| formula | space group | case | functional | remark | result |
|---|---|---|---|---|---|
| amorphous In-Ga-O with In:Ga = 1:1 | - | O atom (bonded to 3 In and 1 Ga at 1.86 to 2.31 Å), defect-free, quenched sample 3 | HSE06 on r2SCAN geometries | such values missed their lab check; a learned potential made the glass | ¹⁷O QCC (C_Q) -2.13 MHz |
| NHN adsorbed on Rh(211) | - | - | optB88-vdW//rev-vdW-DF2 | the same calculation in rev-vdW-DF2 missed its lab check | ΔEf [NH3(g)/H2(g) reference] 0.91 eV |
| free-standing (001) slab of tetragonal (P42/nmc) HfO2 with 6 cation layers | - | indexed on a 3.6 × 3.6 × 5.2 Å cell, with 3 H2O taken up on each face per 25 Å² cell | r2SCAN+rVV10 | this method missed its lab check; the film left that phase as it relaxed, and what it became depends on the search | E_ads per H2O on the clean slab (negative if exothermic) -1.349 eV |
| clean (0001) facet of Ru | - | tricarbonyl(1,3-cyclohexadiene)ruthenium adsorbed on a full inhibitor layer of aniline (bound by aniline → C6H6N* + ½ H2; 1.9 per nm²), less one molecule per cell,, 1.57 nm² cell, gas at 10 Pa | transition-state theory on optB88-vdW//r2SCAN+rVV10 | not checked against measurements; with estimated vibrations | common logarithm of the fraction of sites occupied by the intact molecule at equilibrium at 250 °C, disregarding reactions 0.0 |
| zinc blende AlN with Zn on 16.7% of the cation sites and Si on 16.7% of the cation sites | - | stress-free, one quasi-random Al32Zn8Si8N48 cell | HSE06 on r2SCAN+rVV10 geometries | not checked against measurements | valence band top measured from that of the wurtzite phase, using anion alignment -0.38 eV; ΔCBM vs. wurtzite, anion alignment -0.63 eV |
| interstitial chlorine just below the silicon-terminated (111) surface of CoSi2 | - | 2.0 Cl atoms/nm², most stable site up to 2.58 Å deep | RPBE on rescaled rev-vdW-DF2 geometries | the same calculation in rev-vdW-DF2 missed its lab check on pure metals; the thin clean slab is slightly more stable with its upper planes slid; metastable, as a structure with a displaced host atom lies over 1 eV lower | absorption energy E_abs of Cl referenced to HCl(g) − 1/2 H2(g) (negative when exothermic) 5.77 eV; relative energy vs. surface Cl 6.44 eV |
| amorphous form of InGaZnO4 | - | O atom (bonded to 2 In, 1 Ga and 2 Zn; 3.01 Å from the defect) at an O vacancy (charge 0; the missing O was bonded to 1 In, 1 Ga and 2 Zn; nearest metals In at 1.7 Å, Zn at 1.9 Å, Zn at 2.1 Å, Ga at 2.6 Å and In at 3.3 Å) | DFT-r2SCAN | not checked against measurements; a learned potential made the glass; with the core hole its sign may differ | ΔEB(O 1s, initial state) with respect to the pristine-film O average 0.01 eV; initial-state chemical shift of the O 1s XPS binding energy from the same atom's defect-free value 0.00 eV |
| wurtzite gallium(III) nitride | P63mc, hexagonal | Re_Ga, with the pure elements as reservoirs | r2SCAN with HSE06 band edges | not checked against measurements | defect formation energy at mid-gap 3.36 eV; ground-state defect charge for EF − EV = Eg/2 2 e |
| non-crystalline In–Ga–Zn oxide with [In]:[Ga]:[Zn] = 3:1:1 | - | In atom (bonded to 6 O; 3.89 Å from the defect) at an O vacancy holding one H (charge -1; as H on metal; the missing O was bonded to 3 In and 1 Ga; nearest metals Ga at 1.4 Å, In at 2.0 Å, In at 2.5 Å, In at 3.6 Å and Ga at 3.9 Å) | DFT-r2SCAN | such values missed their lab check, which had only other elements; a learned potential made the glass; metals trap two of the electrons, and in HSE06 such forms are almost never as stable as charge +1 | ¹¹⁵In NQCC (C_Q) 163 MHz; EFG asymmetry parameter η 0.78 |
| non-crystalline In–Ga–Zn oxide with [In]:[Ga]:[Zn] = 1:3:2 | - | In atom (bonded to 6 O at 2.04 to 2.62 Å), defect-free, quenched sample 5 | r2SCAN with semicore states | such values missed their lab check, which had only other elements; a learned potential made the glass | ¹¹⁵In NQCC (C_Q) -243 MHz |
| H-terminated Si(100)-(2×1) (one H per dimer atom) | - | etch step (*Si)2(*SiH)SiF + HF(g) → (*Si)(*SiH)SiF2 + *SiH (HF breaking the Si-Si back bond; biaxially strained by +2%), 1.23 nm² cell | r2SCAN+rVV10 | - | interatomic distance between the newly bonded Si and F atoms in the product 1.60 angstrom; interatomic distance between the newly bonded Si and H atoms in the product 1.49 angstrom |
| amorphous SiO2 with 4.1 OH groups per square nanometer | - | reaction O-H* + SiPh(OMe)3 → O-SiPh(OMe)2* + MeOH (first ligand exchange), 1.45 nm² cell | transition-state theory on HSE06-D3(BJ)//r2SCAN+rVV10 | r2SCAN+rVV10 missed its lab check on barriers; one patch of a glass that a learned potential made | log10(k/s⁻¹) from the adsorbed state at 100 °C -6.4; log10(k/s⁻¹) from the adsorbed state at 200 °C -2.4; log10(k/s⁻¹) from the adsorbed state at 300 °C 0.2; log10(k/s⁻¹) from the adsorbed state at 400 °C 2.0 |
| Hf-substituted perovskite SrTiO3 (1 Hf on Ti sites per 4 formula units) | - | (001) film clamped to the lattice of SrMoO3, space group P1, pseudocubic axes a ≤ b | r2SCAN+rVV10 | not checked against measurements; for one orientation of the dopants | cell length a 3.961 angstrom; unit cell parameter b 3.961 angstrom; unit-cell dimension c 3.954 angstrom; V/Z 62.03 Å3; average bond angle at anions shared by neighboring octahedra 167.2 degrees; maximum lattice angle deviation from 90° 0.1 degrees |
| Al0.83Sc0.17N (wurtzite), In content 12.5% of cation sites | - | stress-free, one quasi-random Al34Sc8In6N48 cell | DFT-r2SCAN | not checked against measurements | a-axis lattice parameter 3.233 angstrom; cell length c 5.114 angstrom |
| initially clean Ni(111) after adsorption of 1.6 Cl atoms per nm² | - | reaction Cl(g) → Cl(surface), 0.62 nm² cell | r2SCAN+rVV10 | this method missed its lab check | integral reaction energy at this coverage, averaged from zero coverage -3.87 eV |
| H interstitial near the Si(111) interface with SiO2 | - | 0.1 Å into the amorphous SiO2 from interface 2, bonded to 2 Si at charge +1, bonded to 1 Si at charge -1 | HISS | one site in one model; a metastable level in HSE06; the same calculation in HSE06 missed its lab check | +1/0 CTL with respect to the VBM of Si 1.13 eV; 0/-1 CTL with respect to the VBM of Si 1.18 eV |
| amorphous In-Ga-O with In:Ga = 1:5 | - | Ga atom (bonded to 5 O; 3.13 Å from the defect) at interstitial H (charge -1; as H on metal; nearest metals Ga at 1.5 Å, Ga at 2.8 Å, Ga at 3.1 Å, Ga at 3.3 Å and In at 3.4 Å) | HSE06 on r2SCAN geometries | such values missed their lab check; a learned potential made the glass; usually not the lowest form at this charge | gallium-71 quadrupolar coupling C_Q 13.7 MHz |
| gaseous HfCl(OMe)⁻ | - | doublet, anion of: chloro(methoxo)hafnium | ωB97X-D3(BJ) | - | Hf Hirshfeld charge -0.22 e; Cl Hirshfeld charge -0.41 e; Hirshfeld partial charge on the methoxido ligand -0.36 e; Hirshfeld spin density on Hf 0.99; Hirshfeld spin density on Cl 0.01; Hirshfeld ρ_spin(OCH₃) 0.00 |
| a single Ru adatom on Mo(110) with Zn in a quarter of its top layer | - | - | DFT-PBEsol | the same calculation in r2SCAN+rVV10 missed its lab check on metal adatoms; the added element's arrangement is assumed | adsorption energy relative to the free atom (negative = bound) -6.972 eV |
| regular Si-O bond near the a-La2O3/a-SiO2 interface | - | 2.7 Å into the amorphous SiO2 from interface 1, total charge 0, reaction: Si-O + a free H atom → Si• + H-O | DFT-r2SCAN | one path at one site in one model; an end point may not be fully relaxed; may include a change elsewhere in the stack; not checked against measurements | energy of the final state relative to the neutral site alone and a free H atom -0.11 eV |
| non-crystalline In–Ga–Zn oxide with [In]:[Ga]:[Zn] = 1:1:2 | - | Ga atom (bonded to 4 O; 3.60 Å from the defect) at interstitial H (charge -1; as H on metal; nearest metals Zn at 1.7 Å, In at 1.9 Å, Ga at 2.9 Å, Zn at 3.4 Å and Zn at 3.5 Å) | DFT-r2SCAN | not checked against measurements; a learned potential made the glass; usually not the lowest form at this charge; without the cell's charged background, about 0.2 eV higher per unit of positive charge; with the core hole its sign may differ | ΔEB(Ga 1s, initial state) with respect to the pristine-film Ga average -0.28 eV; initial-state chemical shift of the Ga 1s XPS binding energy from the same atom's defect-free value 0.03 eV |
| short-circuited W(110)/Pca2_1-Hf0.5Zr0.5O2(001)/W(110) heterostructure | - | 8 cation planes thick, ordered alloy, bcc W strained to fit the film, abrupt single-domain model, polarization counted from cubic fluorite, with 1/2 N added for each outermost cation at its top interface | RPBE on r2SCAN+rVV10 geometries | not checked against measurements | Δ[(φn,top + φn,bottom)/2] between polarization states (up − down) -0.12 eV; ΔE (Pup state minus P_down state) 0.04 J/m2 |
| non-crystalline In–Ga–Zn oxide with [In]:[Ga]:[Zn] = 2:2:1 | - | In atom (bonded to 5 O at 2.10 to 2.26 Å), defect-free, quenched sample 8 | DFT-r2SCAN | such values missed their lab check, which had only other elements; a learned potential made the glass | ¹¹⁵In NQCC (C_Q) 194 MHz; EFG asymmetry parameter η 0.61 |
| gas-phase ion-pair formation e⁻ + PH2(NEtMe) → PH2⁻ + NEtMe⁺ (rearranged) + e⁻ | - | - | r2SCAN-D4//ωB97X-D3(BJ) | not checked against measurements | minimum energy thermochemically required for the reaction at 0 K 6.69 eV |